Pd-Co compound PdCo3 [R-3m, No. 166] | PET-OMat-S (machine-learned potential) | polycrystalline shear modulus in the Voigt-Reuss-Hill approximation 88.11 GPa | modulus of elasticity (Hill average) 228.1 GPa | elastic stiffness constant C11 334.6 GPa | elastic stiffness constant C12 134.3 GPa | elastic stiffness constant C13 96.03 GPa | elastic stiffness constant C33 341.7 GPa
Sc2ZnO4 [R3m] | MACE-MPA-0 (machine-learned potential) | polycrystalline shear modulus in the Voigt-Reuss-Hill approximation 55.48 GPa | modulus of elasticity (Hill average) 147.8 GPa | elastic stiffness constant C11 238.9 GPa | elastic stiffness constant C12 140.1 GPa | elastic stiffness constant C13 89.31 GPa | elastic stiffness constant C33 216.5 GPa
Zr-Nb-Ni compound ZrNbNi2 [Pm, No. 6] | PET-OMat-S (machine-learned potential) | polycrystalline shear modulus in the Voigt-Reuss-Hill approximation 46.48 GPa | modulus of elasticity (Hill average) 127.0 GPa | Poisson's ratio (Hill) 0.366 | polycrystalline longitudinal sound velocity 5.256 km s⁻¹ | shear sound speed (polycrystalline) 2.415 km s⁻¹ | θD from elastic constants 323.5 K
indium telluride InTe [Immm, No. 71] | PET-OMAD-S (machine-learned potential) | polycrystalline shear modulus in the Voigt-Reuss-Hill approximation 21.34 GPa | modulus of elasticity (Hill average) 55.68 GPa | highest Γ-point phonon frequency of the simulation cell 167.6 1/cm | Poisson's ratio (Hill) 0.304 | polycrystalline longitudinal sound velocity 3.305 km s⁻¹ | shear sound speed (polycrystalline) 1.752 km s⁻¹